ωB97M-V//ωB97X-D3(BJ) gives the gas-phase reaction WF$_3$Cl⁻ → WF$_2$Cl⁻ + F (remark: not checked against measurements) a fragmentation energy at 0 K of 6.21 eV.

RPBE on r2SCAN geometries predicts that the recoil ejection of HCl from the surface of α-quartz SiO2(0001) with 9.7 geminal silanols per nm², then modified (added HCl: 0.7 per nm²) (kick along the outward normal to the group HCl as a whole, which has no covalent bonds to the surface and whose Cl is outermost, 1.44 nm² cell at 0 K) (remark: not checked against measurements) has an unrelaxed removal energy of neutral HCl (all atoms fixed) of 0.30 eV.

r2SCAN meta-GGA gives an In atom (bonded to 5 O; 3.31 Å from the defect) at interstitial H (charge +1; as a hydroxyl; nearest metals Ga at 2.5 Å, In at 2.7 Å, In at 2.8 Å, Ga at 3.1 Å and In at 3.1 Å) in am-InGaZnO$_4$ (remark: not checked against measurements; a learned potential made the glass; without the cell's charged background, about 0.2 eV higher per unit of positive charge; with the core hole its sign may differ) an initial-state ΔBE(In 1s) vs. the In mean in the defect-free film of -0.13 eV and an In 1s binding energy shift in the initial-state approximation, relative to the same atom without the defect of 0.10 eV.

transition-state theory on ωB97M-V//r2SCAN+rVV10 predicts that the ligand transfer F* + SiCl4 → Cl* + SiFCl3, which hands Cl to a top Al atom (originally bonded to 6 F; already with 1 Cl in place of as many F) on α-AlF$_3$(01$\bar{1}$2) at its sixfold-coordinated site (1.92 nm² surface cell) (remark: r2SCAN+rVV10 missed its lab check on barriers; the products lie above the transition state) has a log10 of the reaction rate per free site (s⁻¹) from the gas at 1 Torr and 150 °C of -13.8, a log10 of the reaction rate per free site (s⁻¹) from the gas at 1 Torr and 250 °C of -11.0, a log10 of the reaction rate per free site (s⁻¹) from the gas at 1 Torr and 350 °C of -9.1, a log10 of the first-order rate constant in s⁻¹ for reaction of the adsorbed reactant at 150 °C of -9.2, a log10 of the first-order rate constant in s⁻¹ for reaction of the adsorbed reactant at 250 °C of -5.2 and a log10 of the first-order rate constant in s⁻¹ for reaction of the adsorbed reactant at 350 °C of -2.4.

rev-vdW-DF2 predicts that the bond scission of adsorbed MoO$_2$(C$_2$H$_5$)F that gives MoO$_2$(C$_2$H$_4$)F* and H* on molybdenum (110) (remark: this method missed its lab check) has a forward barrier E$_a$,fwd, referenced to the adsorbed reactant of 0.45 eV.

ωB97M-V//ωB97X-D3(BJ) predicts that the gas-phase silylation Ni(CH2CHCH2)Cp + SiH2Cl2 → Ni(SiHCl2)Cp + CH3CHCH2 (remark: not checked against measurements; a ground state's spin is unsure) has an enthalpy change of the reaction at 298 K of 39.5 kJ mol⁻¹, a Gibbs free energy of the products relative to the reactants at 100 °C and 1 bar of 30.7 kJ mol⁻¹, a Gibbs free energy of the products relative to the reactants at 200 °C and 1 bar of 28.8 kJ mol⁻¹, a Gibbs free energy of the products relative to the reactants at 300 °C and 1 bar of 27.0 kJ mol⁻¹ and a Gibbs free energy of the products relative to the reactants at 400 °C and 1 bar of 25.3 kJ mol⁻¹.

optB88-vdW//rev-vdW-DF2 gives C$_2$H$_6$* → 2 CH$_3$* on Co/Si-terminated CoSi(100) (remark: not checked against measurements) a ΔE$_{rxn}$ (species adsorbed separately) of 0.04 eV.

RPBE ΔSCF on r2SCAN+rVV10 geometries gives a C atom (in C6H14NSi; bonded to 3 H and C; one of 4 alike) of reacted SiH3(NiPr2) (split into C6H14NSi (on Rh) and 3 × H (on Rh)) on pristine Rh(111) (adsorbed at a surface density of 1.01 × 10¹⁴ per cm²) (remark: not checked against measurements; other products may be lower; the hole is probably overscreened in this small cell; a charge-transfer final state, so the main line may lie higher) a C 1s binding energy shift with respect to C bound to 3 H and another C in gaseous SiH$_3$(NiPr$_2$) (adsorbate-free surface's work function added) of -0.53 eV.